First-principles data

Q: What does GGA-PBEsol give for diffusion of Cu along the Rh(111)–α-Al2O3(0001) coincidence boundary, Al2O3 being Al-terminated (3:1 coincidence cell, rotation angle 30°, Al2O3 strained by -2.2% and -2.2%) (remark: the same calculation in r2SCAN missed its lab check; an idealized interface; the cell's two interfaces act on each other across the thin layer)?
A: The Q = E_f + Em along [-101] (E_f = 0 if no defect must form) is 2.62 eV, the Q = E_f + Em along [1-21] (E_f = 0 if no defect must form) is 2.62 eV, the activation energy in the easiest direction minus the bulk value is -1.17 eV and the minimum Qgb plus segregation energy, relative to lattice diffusion is -1.49 eV.

Task: estimate the GGA-PBEsol result for Al diffusion in bulk fcc Rh (remark: the same calculation in r2SCAN missed its lab check).
Answer: Ea (diffusion, incl. any defect formation) 3.81 eV

Q: What does GGA-PBEsol give for intragranular diffusion of C in bulk Mo (remark: the same calculation in r2SCAN missed its lab check)?
A: The Ea (diffusion, incl. any defect formation) is 1.33 eV.

Q: What does GGA-PBEsol give for Cu diffusion along the Σ19 (331)[1-10] symmetric tilt grain boundary in fcc Al (remark: the same calculation in r2SCAN missed its lab check)?
A: The Q = E_f + Em along [1-10] (E_f = 0 if no defect must form) is 0.18 eV, the Q = E_f + Em along [11-6] (E_f = 0 if no defect must form) is 1.24 eV, the activation energy in the easiest direction minus the bulk value is -1.15 eV and the minimum Qgb plus segregation energy, relative to lattice diffusion is -1.55 eV.

Task: estimate the RPBE+D4 result for Cl diffusion along the coincidence interface of Rh(111) with two sheets of graphene (coincidence lattice of 13:16 surface meshes, azimuthal rotation 13.9°, graphene strained by -1.6% and -1.6%) (remark: the same calculation in r2SCAN missed its lab check; an idealized interface; its electronic state is unsure; its dispersion energy is unsure).
Answer: Q = E_f + Em along [-101] (E_f = 0 if no defect must form) 0.76 eV, Q = E_f + Em along [1-21] (E_f = 0 if no defect must form) 0.76 eV, activation energy in the easiest direction minus the bulk value -3.09 eV and minimum Qgb plus segregation energy, relative to lattice diffusion -6.00 eV

Q: What does GGA-PBEsol give for Al diffusion along the coincidence interface of Cu(111) with Ti(0001) (surface cell ratio 4:3, misorientation 30°, Ti strain ε1 = -0.6%, ε2 = -0.6%) (remark: the same calculation in r2SCAN missed its lab check; an idealized interface)?
A: The Q = E_f + Em along [-101] (E_f = 0 if no defect must form) is 1.57 eV and the Q = E_f + Em along [1-21] (E_f = 0 if no defect must form) is 1.57 eV.

Q: What does r2SCAN meta-GGA give for In transport along the (10-12)/[1-210] symmetric tilt grain boundary in hexagonal close-packed Ru (remark: this method missed its lab check)?
A: The Q = E_f + Em along [1-210] (E_f = 0 if no defect must form) is 3.60 eV, the Q = E_f + Em along [10-1-1] (E_f = 0 if no defect must form) is 4.26 eV, the activation energy in the easiest direction minus the bulk value is -1.17 eV and the minimum Qgb plus segregation energy, relative to lattice diffusion is -1.84 eV.

Task: estimate the GGA-PBEsol result for Th in fcc Ir: grain-boundary diffusion, Σ9 (114)[1-10] symmetric tilt (remark: the same calculation in r2SCAN missed its lab check).
Answer: Q = E_f + Em along [1-10] (E_f = 0 if no defect must form) 2.33 eV, Q = E_f + Em along [22-1] (E_f = 0 if no defect must form) 5.09 eV, activation energy in the easiest direction minus the bulk value -1.05 eV and minimum Qgb plus segregation energy, relative to lattice diffusion -4.62 eV

Q: What does GGA-PBEsol give for H diffusion along the coincidence interface of Ir(111) with TiN(001) (16:11 coincidence cell, rotation angle 4.3°, TiN strained by 3.6% and 0.3%) (remark: the same calculation in r2SCAN missed its lab check; an idealized interface)?
A: The Q = E_f + Em along [-101] (E_f = 0 if no defect must form) is 0.30 eV, the Q = E_f + Em along [1-21] (E_f = 0 if no defect must form) is 0.30 eV, the activation energy in the easiest direction minus the bulk value is -0.13 eV and the minimum Qgb plus segregation energy, relative to lattice diffusion is -0.91 eV.

Q: What does GGA-PBEsol give for Si self-diffusion in bulk diamond-cubic Si (charge 0) (remark: not checked against measurements; not relaxed in its magnetic state)?
A: The Ea (diffusion, incl. any defect formation) is 3.58 eV.

Q: What does GGA-PBEsol give for self-diffusion of Au along the fcc Au Σ5 (210)[001] symmetric tilt grain boundary (remark: the same calculation in r2SCAN missed its lab check)?
A: The Q = E_f + Em along [001] (E_f = 0 if no defect must form) is 0.65 eV and the Q = E_f + Em along [1-20] (E_f = 0 if no defect must form) is 0.64 eV.